Computed values

ωB97M-V//ωB97X-D3(BJ) run on gas-phase dissociation SnMe3(CF3)⁻ → SnMe2(CF3)⁻ + CH3 (remark: not checked against measurements; the ion is at best metastable; a dipole-bound anion wouldn't show in this basis) finished: dissociation energy D_0 = 0.56 eV
ωB97M-V//ωB97X-D3(BJ) run on the gas-phase dissociation AsH(NMe2)⁺ → As(NMe2) + H⁺ (remark: not checked against measurements; a ground state's spin is unsure) finished: dissociation energy D_0 = 9.60 eV